{"formula": "RhNiAl2", "sg": "#123", "case": "substitutional Ge impurity at the Al site (site 1 of 2), substituted fraction x = 1/12", "xc": "r2SCAN", "a-axis lattice constant [Å]": 4.043, "lattice parameter c [Å]": 9.296, "mean dopant-site bond length (CN = 14) [Å]": 2.715, "relative change in volume per atom [%]": 0.321}
{"formula": "NbW5Mo2", "sg": "#12", "xc": "r2SCAN", "a-axis lattice constant [Å]": 5.502, "b-axis length [Å]": 18.00, "lattice parameter c [Å]": 2.750}